Crystal & Space group & Case & Functional & Result \\
\hline
1T-HfTe₂ & - & Ta dopant on a Hf site, 1 in every 9 substituted & r2SCAN+rVV10 & density of states within about 0.4 eV of the Fermi level 0.283 states/eV per atom \\
ZrRhP & Pnma & Fe substituting for Rh, 1 in 8 & DFT-r2SCAN & density of states within about 0.4 eV of the Fermi level 0.351 states/eV per atom \\
hexagonal Ta₃Bi₂S₆ & P6₃/mcm & neutral O interstitial, cell size N_atoms = 44 & DFT-HSE06 & density of states within about 0.4 eV of the Fermi level 0.293 states/eV per atom \\
orthorhombic MoAu₅ & Amm2 & - & DFT-HSE06 & density of states within about 0.4 eV of the Fermi level 0.377 states/eV per atom; spin polarisation near the Fermi level -4.33 %; largest spin moment on one atom 1.620 μB \\